DFT results

CuPt-type Ga2AsSb, gallium-site mercury (HgGa) (next to 3 As and 1 Sb), sublattice concentration 1/14 by r²SCAN -> cell parameter a 4.181 Å, lattice parameter c 20.66 Å, average of the 4 shortest interatomic distances from the doping site 2.682 Å, ΔV_atom/V_atom 0.851 %